Simulation summary

At the hybrid DFT (HSE06) level, La<sub>2</sub>Pd<sub>5</sub>P<sub>2</sub> (P4/mmm, no. 123) shows a DOS within ~0.4 eV of E<sub>F</sub> of 0.191 states/eV per atom.